Calculated properties

formula  space group  theory  reflectance at a wavelength of 450 nm [%]  reflectance at a wavelength of 550 nm [%]  reflectance at a wavelength of 633 nm [%]  reflectance at a wavelength of 650 nm [%]
SrCaCu₄Al₂  No. 187  r²SCAN  59  62  63  64
Zr₃Cu₄P₂  No. 189  r²SCAN  49  48  50  51
Rh₃In₃Ga  No. 166  r²SCAN  48  54  60  61
CaRh₆SiAs₃  No. 187  r²SCAN  54  51  53  53
HoHg₂  No. 191  r²SCAN  46  52  56  56
Y₂NiIrAl₄  No. 38  r²SCAN  50  52  54  55
Ag₂F₃  No. 167  r²SCAN  3  2  11  12
Ni2CuZn3  P4/mmm  r²SCAN  41  59  67  69
Ti₂PdAs₂  No. 194  r²SCAN  42  50  50  50
LaAuAl  No. 44  r²SCAN  53  51  51  52
Bi₂Cu₂InO₄Se₂  No. 139  r²SCAN+rVV10  24  22  21  21
BaAg₄Al  No. 187  r²SCAN  43  74  77  78
La₂Pd₂Sn  No. 71  r²SCAN  43  49  52  53
MgIr₂Zn₃  No. 65  r²SCAN  45  56  55  56
CuGaAl  No. 129  r²SCAN  72  51  45  48